Calculated properties

[hybrid DFT (HSE06)] wurtzite GaN in P63mc, interstitial F next to interstitial F (remark: the host may rearrange around F_i–F_i(+1)): (1+/1-) transition level above the valence band = 1.74 eV, (1+/1-) transition level below the conduction band = 1.46 eV
[r2SCAN+rVV10 with HSE06 band edges] antifluorite K2Te, hydrogen in an interstitial position: zero-phonon transition energy for hole capture by the q = -1 defect = 1.54 eV, Franck-Condon shift dFC for capture of a hole by a center of charge -1 = 0.87 eV, peak photon energy emitted if hole capture by the -1 charge state is radiative = 0.67 eV, FWHM at 300 K of the luminescence from hole capture by a centre of charge -1 = 0.50 eV
[DFT (r2SCAN)] Pd2Si(001) slab in Pnma, Pd-terminated, with Si beneath: E_vac − EF = 4.54 eV [experimental value: Pd2Si (P-62m): work function 5.1 eV (approximate mid-value of reported values)]
[r2SCAN+U] BaMoxZr1−xO3 (x = 0.75) in P4/mmm, disordered solid solution: cell volume per atom = 13.9 A^3/atom